First-principles data

amorphous-phase GeSe2, one HCl molecule, at one supercell's bottleneck, with a closest H–Se contact of 2.20 Å and its centre 1.69 Å from the nearest atom of the empty host
functional: transition-state theory on r2SCAN+rVV10
remark: not checked against measurements; a learned potential made the glass; may hold only below about 10^4 Pa; the gas only turns or shifts at the saddle; the barrier is only a lower bound for its path; a lower path may be missing; the top is approximate, as no saddle converged; uncertain by an order of magnitude or more; a real film may be far more permeable
base-10 logarithm of the gas permeability of that cell in mol/(m·s·Pa) at 25 °C in the dilute limit: -28.5

amorphous TiSi2O6, one H2O molecule
functional: transition-state theory on r2SCAN+rVV10
remark: not checked against measurements; a learned potential made the glass; uncertain by an order of magnitude or more; a real film may be far more permeable; in some cells one of the path's saddles is unconfirmed, so the barrier may be too low, or a lower path may be missing
log10 of the permeation coefficient in mol/(m·s·Pa) (low-pressure limit, 200 °C, median of 5 cells): -17.2
log10 of the permeation coefficient in mol/(m·s·Pa) (low-pressure limit, 400 °C, median of 5 cells): -16.8
log10 of the permeation coefficient in mol/(m·s·Pa) (low-pressure limit, 900 °C, median of 5 cells): -16.2